Task: estimate the harmonic transition-state theory on r2SCAN+rVV10//rev-vdW-DF2 result for the reaction RhCl(PF3)2* + Al* → Rh(PF3)2* + AlCl* on Rh(111) precovered with 11.4 Al per nm² (1.57 nm² cell) (remark: the same calculation in rev-vdW-DF2 missed its lab check on clean surfaces' barriers; the surface itself rearranges; the layer rearranges into a lower form than its reference; an adsorbed state may be short-lived; it may split as it lands; the layer has a lower arrangement that the search missed; the layer rearranges into a higher form than its reference, and a lower one may exist; the search may have missed a lower arrangement of the layer; no saddle, as the path falls straight to the products; the slab's lower magnetic state isn't used; may be too fast, as any rise to the separated fragments isn't counted).
Answer: common logarithm of the rate constant of the forward reaction in s⁻¹ per site, at 200 °C and unit coverages 10.4, common logarithm of the rate constant of the forward reaction in s⁻¹ per site, at 300 °C and unit coverages 10.7 and common logarithm of the rate constant of the forward reaction in s⁻¹ per site, at 400 °C and unit coverages 11.0

Q: What does harmonic transition-state theory on RPBE//rev-vdW-DF2 give for the reaction MoO(OH)I2* → MoOI2* + OH* on Mo(111)?
A: The log10 of the forward rate coefficient in s⁻¹ at 200 °C is 11.6, the log10 of the forward rate coefficient in s⁻¹ at 300 °C is 11.9 and the log10 of the forward rate coefficient in s⁻¹ at 400 °C is 12.2.

Q: What does harmonic transition-state theory on r2SCAN+rVV10//rev-vdW-DF2 give for CH₃OH* → CH₃* + OH* on C₂H₅-precovered Ru(101̄5) (5.9 C₂H₅/nm²) (slab cell with a surface area of 1.35 nm²) (remark: the same calculation in rev-vdW-DF2 missed its lab check on clean surfaces' barriers; the layer has a lower arrangement that the search missed; the search may have missed a lower arrangement of the layer)?
A: The log10 of the forward rate coefficient in s⁻¹ at 200 °C is -2.8, the log10 of the forward rate coefficient in s⁻¹ at 300 °C is -0.1, the log10 of the forward rate coefficient in s⁻¹ at 400 °C is 1.9 and the log₁₀ of the reaction probability per gas-surface collision at 300 °C, without blocking by the layer is -11.0.

Task: estimate the harmonic transition-state theory on r2SCAN+rVV10//rev-vdW-DF2 result for the reaction IrCp(CO)2* → IrCp(CO)* + CO* on Ir(111) precovered with 7.4 O per nm² (slab cell with a surface area of 1.61 nm²) (remark: the same calculation in rev-vdW-DF2 missed its lab check on clean surfaces' barriers; may be too fast, as any rise to the separated fragments isn't counted).
Answer: log10 of the forward rate coefficient in s⁻¹ at 200 °C 11.9, log10 of the forward rate coefficient in s⁻¹ at 300 °C 12.0, log10 of the forward rate coefficient in s⁻¹ at 400 °C 12.0 and log₁₀ of the reaction probability per gas-surface collision at 300 °C, without blocking by the layer 0.0